DFT (PBEsol) gives the fcc Cu Σ19(331)[1-10] STGB containing a solute Zn atom (A = 1.11 nm² per solute) (remark: only its sign in r2SCAN was checked against measurements) a change in Griffith work of interfacial separation per solute atom (Rice-Wang, negative if embrittling), solute at the energetically preferred site on either fracture surface of -0.24 eV.